Calculations on Cu at the Σ3 (112)[1-10] symmetric tilt grain boundary (coherent twin) in bcc Mo (solute in place of Mo, solute density per area 8.22 nm⁻²) with DFT (r2SCAN) yield a shortest Cu-Mo distance of 2.58 Å, a shortest Cu-Cu distance of 2.73 Å, a Bader charge of the Cu solute of -0.30 e and an expansion normal to the boundary, relative to the clean one of -0.21 Å.